DFT results

formula, symmetry, functional, upper-bound estimate of the polarization reversal barrier Eb [meV per atom], polar well depth ΔE per atom (upper bound) [meV per atom], energy of the nonpolar reference structure relative to the polar phase [meV per atom]
KCu(CO3)F, "Pmc2_1, #26", r2SCAN, 95.3, 76.5, 76.5